We ran DFT-r2SCAN on Pt4Ni6LiAu (I4/mmm) and found that its density of states within about 0.4 eV of the Fermi level is 0.949 states/eV per atom, its spin polarisation near the Fermi level is -60.01 % and its largest spin moment on one atom is 0.924 μB.
When CuIn3Sr (I4mm) is calculated with DFT-PBEsol, the resistivity at 300 K is 12.2 μΩ cm.
We ran DFT-PBEsol on CdAg6Al (P4/mmm) and found that its lowest optical phonon at the zone centre (negative if imaginary) is 69.46 cm⁻¹, its resistivity from phonons at 300 K (in the basal plane) is 5.606 μΩ cm, its resistivity from phonons at 300 K (along c) is 5.074 μΩ cm, its electron-phonon coupling constant λ is 0.291 and its electrons' mean free path at 300 K is 18.33 nm.
We ran CHGNet 0.3.0 (machine-learned potential) on RbO2Cl (Cmcm) and found that its volume is 21.8 Å³/atom.